Simulation summary

Within rev-vdW-DF2, Si adatom on Ru(0001) precovered with 12.6 Si atoms per nm² (1.59 nm² of surface per periodic cell) (remark: the layer has a lower arrangement that the search missed; the search may have missed a lower arrangement of the layer) is found to have an adsorbate net charge from Bader charge analysis of 0.17 e, a work-function difference between the surface with and without the adsorbate of -0.07 eV and a maximum harmonic vibrational wavenumber of the adsorbate of 305 1/cm.
The ligand transfer F* + AlCl(CH3)2 → CH3* + AlFCl(CH3), which hands CH3 to the added Zn atom (originally bonded to 5 F) on ZnF2(110) with one added ZnF2 unit (1.65 nm² cell) was studied in ωB97M-V//r2SCAN+rVV10 (remark: r2SCAN+rVV10 missed its lab check on barriers; a higher saddle may lie on the way; a surface atom is also pulled from its site), where its energy barrier from the adsorbed state equals 0.33 eV, its transition state energy with respect to the separated reactants equals -1.95 eV and its reverse barrier height referenced to the adsorbed products equals 0.73 eV.
[Cd(C3H2O4)2(H2O)3]²⁻ in aqueous solution (octahedral, singlet, ligand bound by 3 carboxyl O; ligand, in any protonation state: malonate) was studied in ωB97M-V/SMD//B3LYP-D4 with no outer waters, where its IAO-derived charge on the cadmium atom equals 1.57 e, its mean intrinsic atomic orbital charge per malonate ligand equals -1.77 e, its mean IAO partial charge on the H₂O ligands equals -0.01 e and its intrinsic atomic orbital (IAO) charge of the most positive hydrogen equals 0.425 e.
zinc blende GaN with Li on 8.33% of the cation sites and Zr on 16.7% of the cation sites (stress-free, one quasi-random Ga36Zr8Li4N48 cell) was studied in r2SCAN+rVV10, where its average Bader charge of Ga equals 1.63 e, its average Bader charge of Li equals 0.88 e, its average Bader charge of Zr equals 2.27 e and its average Bader charge of N equals -1.67 e.